DFT results

DFT (PBEsol) run on diffusion of chlorine along the Σ3 (112)[1-10] symmetrical tilt grain boundary in body-centered cubic tungsten (remark: the same calculation in r2SCAN missed its lab check; metastable, as the host can rebuild around the defect) finished: ΔE_seg (reference: most stable solute site in bulk W, negative = segregation favored) = -0.69 eV